DFT results

crystal	space group	case	method	calculated bandgap energy [eV]
trigonal ZrMo2SiC4	P3m1	(11-20) biaxial strain, ε = +0.5%	DFT (r2SCAN)	0.00
tetragonal CuAl8	I4/mmm	(001) biaxial strain, ε = +2%	hybrid DFT (HSE06)	0.00
trigonal germanium carbide (GeC)	P3m1	at 2 gigapascals	GW (G0W0 from r2SCAN)	2.57
KCaSbBr2Cl4	C2	-	SCAN+rVV10	3.58